| Compound | System | Method | Remark | A_iso(²⁵Mg) [MHz] | Axial component b of the ²⁵Mg hyperfine tensor (A∥ = A_iso + 2b) [MHz] |
|---|---|---|---|---|---|
| periclase (MgO) | F_O–V_Mg pair, charge 0, spin 1/2, about C4v symmetry, nucleus: Mg with 6 O at 2.04 to 2.15 Å, 2.15 Å from the atom with the most spin, mean of 4 alike | PBEsol on HSE06 geometries | HSE06, which gave the structure, may spread the hole too far; the isotropic part lacks core polarization | 1.86 | -0.11 |